CuAgZnSiS4 [I-4] / DFT-PBEsol / lowest optical phonon frequency at Γ (imaginary shown as negative): 61.38 cm^-1
Y3MgO [Pm-3m] / vdW-DF3-opt2 / near-Fermi-level density of states (DOS, window half-width ≈ 0.2 eV): 0.658 states/eV per atom / Voigt–Reuss–Hill shear modulus: 49.65 GPa / Young's modulus (Voigt–Reuss–Hill average): 121.4 GPa / single-crystal elastic constant C11: 132.4 GPa / single-crystal elastic constant C12: 42.96 GPa / single-crystal elastic constant C44: 53.22 GPa
ordered In0.75Ga0.25As [P-4m2] / DFT (LDA) / lowest optical phonon frequency at Γ (imaginary shown as negative): 45.54 cm^-1
Al5Ag3 [Fmm2] / PET-OMAD-S (machine-learned potential) / Voigt–Reuss–Hill shear modulus: 28.26 GPa / Young's modulus (Voigt–Reuss–Hill average): 77.32 GPa / ν_VRH: 0.368 / longitudinal wave speed cL in a polycrystal: 4.790 km s⁻¹ / polycrystalline shear wave velocity: 2.190 km s⁻¹ / θD from the mean sound velocity: 290.7 K